With r2SCAN+rVV10, we obtain for a surface O atom (bonded to Ga and Zn, and to Hf of the adsorbate; 0.7 Å below the adsorbate-free surface's top heavy atom) beside the adsorbed product of the step O-Hf(NEtMe)3* + H2O → O-Hf(NEtMe)2(OH)* + HNEtMe (earlier: Hf(NEtMe)4 binds at O-H and loses NEtMe as HNEtMe) on a-InGaZnO4 (6.9 OH/nm²) (θ = 0.86 nm⁻²) (remark: one small patch, and a learned potential made the glass; the surface is metastable, as it has a lower form; the product may have lower forms) a d(O–Ga) of 1.83 angstrom, a d(O–Zn) of 1.88 angstrom and a bond length between surface O and adsorbate Hf of 2.17 angstrom.